Computed values

tetragonal rutile SnO2 (+1.2% shear deformation between [001] and [110]) was studied in HSE06, where its lowest Γ-point phonon frequency excluding acoustic modes (imaginary reported as negative) equals 129.6 1/cm.
As measured, ZnSiN2 (Pna21) has a refractive index of 2.18 (film, at 676.4 nm, in the basal plane, TM guided mode, assumed to be n_y). Within PBEsol, rhombohedral ZnSiN2 (R-3m) is found to have a lowest Γ-point phonon frequency excluding acoustic modes (imaginary reported as negative) of 96.58 1/cm, a direction-averaged optical dielectric constant of 6.781, an orientation-averaged phonon thermal conductivity at 300 K of 12.90 W/mK, a 300 K lattice thermal conductivity (LTC) transverse to the c axis of 16.62 W/mK, a Tr(κ_L)/3 at 300 K with zero isotopic mass variance of 13.20 W/mK and an isotropically averaged refractive index n(λ → ∞) of 2.604.
Within LDA+U, PdHgF6 (R-3) is found to have a lowest Γ-point phonon frequency excluding acoustic modes (imaginary reported as negative) of 102.4 1/cm.
rhombohedral ScTlS2 (scandium thallium sulfide) (R-3m) was studied in PET-MAD-S 1.6 (machine-learned potential), where its lowest Γ-point phonon frequency excluding acoustic modes (imaginary reported as negative) equals 47.22 1/cm, its orientation-averaged phonon thermal conductivity at 300 K equals 2.141 W/mK, its 300 K lattice thermal conductivity (LTC) transverse to the c axis equals 2.842 W/mK, its c-axis lattice thermal conductivity at 300 K equals 0.738 W/mK and its Tr(κ_L)/3 at 300 K with zero isotopic mass variance equals 2.148 W/mK.